Calculated properties

Crystal & Space group & System & Theory & Result \\
\hline
Mg₄NiPtS₈ & #12 & ε_[100] = +1.6%, uniaxial & DFT-r2SCAN & longest distance from S to its first shell of neighbours 2.612 Å; mean transverse strain -0.534 % \\
C₁₈H₁₄N₂S₄ & #14 & +0.5% equibiaxial strain in (100) & r²SCAN+D3(BJ) & longest distance from S to its first shell of neighbours 1.742 Å \\
Sn₄Ge₂S₃Te₃ & #10 & P = 1.5 GPa & DFT-r2SCAN & longest distance from S to its first shell of neighbours 3.214 Å; change in volume -3.284 % \\
S & #14 & P = 8 GPa & r²SCAN+D3(BJ) & longest distance from S to its first shell of neighbours 2.143 Å; change in volume -23.66 % \\
Al2SeSCl2 & Pm & -1.2% uniaxial strain along [010] & HSE06+D3 & longest distance from S to its first shell of neighbours 2.306 Å; mean transverse strain 0.238 % \\